compound; symmetry; system; functional; result
PtZrS4; I41md, tetragonal; -; r2SCAN; "crystallographic density Dx 5.523 g/cm³; average nearest-neighbour interatomic distance 2.403 angstrom; a 8.065 angstrom; lattice parameter c 7.665 angstrom; average distance from the Zr site to its 6 nearest neighbors 2.527 angstrom"
Nb5ZrC4; P3m1, trigonal; -; r2SCAN; "crystallographic density Dx 7.276 g/cm³; average nearest-neighbour interatomic distance 2.190 angstrom; a 3.193 angstrom; lattice parameter c 15.61 angstrom; mean first-shell distance at the Nb site 2.222 angstrom"
RhPt3; Pm-3m; +2.4% biaxial strain in the (001) plane; r2SCAN; "crystallographic density Dx 18.86 g/cm³; average nearest-neighbour interatomic distance 2.754 angstrom; minimum distance from Pt to its nearest neighbors 2.754 angstrom; distance from Pt to its farthest first-shell neighbor 2.828 angstrom; out-of-plane strain ε⊥ for the (001) orientation -3.066 %"
L12 Pd3Fe; Pm-3m, cubic; spins alternating (110) planes; r2SCAN; "crystallographic density Dx 10.80 g/cm³; average nearest-neighbour interatomic distance 2.723 angstrom"
AlLa2O2; I4/mmm, tetragonal; -; r2SCAN; "crystallographic density Dx 4.761 g/cm³; average nearest-neighbour interatomic distance 2.636 angstrom; a 4.061 angstrom; lattice parameter c 14.24 angstrom; average distance from the Al site to its 20 nearest neighbors 3.934 angstrom"
Ge13C3; R3m, rhombohedral; -; r2SCAN; "crystallographic density Dx 5.458 g/cm³; average nearest-neighbour interatomic distance 2.208 angstrom; a 3.744 angstrom; lattice parameter c 73.68 angstrom; average distance from the C site to its 4 nearest neighbors 2.173 angstrom"
Sc5Pt4Li; P4/mmm; -; r2SCAN; "crystallographic density Dx 9.183 g/cm³; average nearest-neighbour interatomic distance 2.849 angstrom; a 3.373 angstrom; lattice parameter c 16.09 angstrom; average distance from the Li site to its 14 nearest neighbors 3.150 angstrom"
Nb7Si; I4/mmm, tetragonal; -; r2SCAN; "crystallographic density Dx 8.097 g/cm³; average nearest-neighbour interatomic distance 2.818 angstrom; a 4.639 angstrom; lattice parameter c 12.93 angstrom; average distance from the Nb site to its 8 nearest neighbors 2.827 angstrom"